According to PBEsol, orthorhombic YCo₂Cu₂Al intermetallic in Cmmm has a bulk modulus of 139 GPa.
According to r²SCAN+rVV10, tetragonal cobalt nickel phosphide Co₂NiP in I4̄ has an energy of formation of -0.32 eV per atom.
At the r²SCAN level, monoclinic scandium zirconium nitride Sc₃ZrN in P2/m shows a computed band gap of 0.00 eV.
According to HSE06, trigonal zinc manganese telluride ZnMn₃Te₄ in P3̄m1 has a computed band gap of 1.26 eV.
According to r²SCAN, hexagonal potassium titanium tantalum sulfide K₂TiTaS₄ in P6₃/mmc has a shear modulus of 45 GPa and a Young's modulus of 111 GPa.
At the r²SCAN+U level, orthorhombic calcium nickel indium oxide CaNiIn₂O₅ in Pbam shows a density of 6.30 g/cm³ and an energy above competing phases of 33 meV/atom.
At the r²SCAN level, orthorhombic calcium cobalt aluminum silicide CaCo₂AlSi₂ in Cmcm shows an energy of formation of -0.47 eV per atom.
At the a fit to the RPA's screening (on r²SCAN's bands) level, tetragonal potassium barium bismuth oxide KBa₄Bi₃O in I4/mcm shows an inverse range of the screening of 1.12 Å⁻¹.
According to r²SCAN, La2Fe3Sn5 in P-1 has a density of 7.28 g/cm³, an energy above competing phases of 31 meV/atom, a cohesive energy of 4.23 eV/atom and a states at Fermi level of 0.50 per eV per atom.
At the r²SCAN level, the (100) surface of Rb3Ag4F12 in Im-3m shows a surface energy of 0.36 J/m².
At the r²SCAN+rVV10 level, CeScCdH7 in P1 (remark: the magnetic order is undecided) shows a largest atomic moment of 0.84 μB, a magnetisation of 0.11 T, a size of the spin polarisation at Fermi level of 90 % and a lead of parallel spins over the best other order of 0.0 meV per magnetic atom.
At the r²SCAN level, monoclinic Sr₄ON₂ in P2/m shows a density of 3.97 g/cm³, an energy above competing phases of 9 meV/atom, a cohesive energy of 4.13 eV/atom and a states at Fermi level of 0.11 per eV per atom.
According to r²SCAN, orthorhombic thorium cadmium aluminum arsenide Th₅CdAlAs₃ in Amm2 has a volume of 27.9 Å³ per atom.
At the r²SCAN level, trigonal gallium tungsten nitride Ga₂WN₄ in P3m1 shows a density of 8.56 g/cm³, an energy above competing phases of 175 meV/atom and a cohesive energy of 5.09 eV/atom.
According to r²SCAN+rVV10, monoclinic vanadium nickel phosphide VNi₃P₃ in Cm has a volume of 12.1 Å³ per atom.
At the HSE06 level, rhombohedral nickel iridium oxide Ni₃IrO₆ in R3 shows a computed band gap of 0.99 eV.
According to G0W0 with spin-orbit coupling, monoclinic bismuth selenide Bi₂Se₃ in C2/m has a computed band gap of 0.74 eV. Measurements on Bi2Se3 (R-3m) find a band gap of 0.3 eV (298 K).
According to r²SCAN+rVV10, monoclinic GaSiAsO₅ in P2₁ has an energy of formation of -2.19 eV per atom.
At the r²SCAN+rVV10 level, triclinic lanthanum iron telluride La₂FeTe₄ in P1̄ shows a volume of 33.1 Å³ per atom.
At the r²SCAN+U level, orthorhombic manganese titanium oxide Mn₂TiO₄ in Imma shows a largest atomic moment of 4.15 μB, a magnetisation of 0.00 T and a lead of parallel spins over the best other order of -43 meV per magnetic atom. Experimentally, Mn2TiO4 (inverse spinel, Fd-3m) has a saturation moment per atom of 0.071 μB (0 K). Experimentally, Mn2TiO4 (α, P4122) has an ordered moment of 4.9 μB (for Mn, Mn I site, neutron diffraction).
According to the calculation of magnetocrystalline anisotropy (cubic symmetry alone, to second order), cubic spinel CdCr₂O₄ has a self-consistent anisotropy constant K in r2SCAN of 0.00 MJ/m³, a self-consistent anisotropy energy per magnetic atom in r2SCAN of 0.000 meV, a self-consistent anisotropy field in r2SCAN of 0.0 T, a self-consistent bound on the energy product in r2SCAN of 0 kJ/m³ and a self-consistent magnetic hardness κ in r2SCAN of 0.00.
According to r²SCAN, the α-LiAlH₄ (102̄) surface has an ionization potential of 6.89 eV.
According to r²SCAN+rVV10, anti-Ruddlesden–Popper Ca₄As₂O has an energy of formation of -1.98 eV per atom.
According to r²SCAN, NiAs-type NiTe in P63/mmc (remark: the magnetic order is undecided) has a net moment of 0.00 μB per atom.